compound & symmetry & functional & result \\
\hline
Ta2Ga3Al4 & C2/m & r²SCAN & avg. Bader vol. (Ta) 19.8 Å^3; avg. Bader vol. (Ga) 17.3 Å^3; avg. Bader vol. (Al) 12.8 Å^3 \\
Sn$_3$GaPd$_{12}$ & P4/mmm & r²SCAN & avg. Bader vol. (Pd) 16.0 Å^3; avg. Bader vol. (Ga) 12.2 Å^3; avg. Bader vol. (Sn) 15.4 Å^3 \\
Ba2La3NpN6 & C2/m & r²SCAN & avg. Bader vol. (Ba) 24.7 Å^3; avg. Bader vol. (La) 22.0 Å^3; avg. Bader vol. (Np) 16.0 Å^3; avg. Bader vol. (N) 16.2 Å^3 \\
Mn6AlP4 & P-6m2 & r²SCAN & avg. Bader vol. (Mn) 10.4 Å^3; avg. Bader vol. (Al) 8.1 Å^3; avg. Bader vol. (P) 17.1 Å^3 \\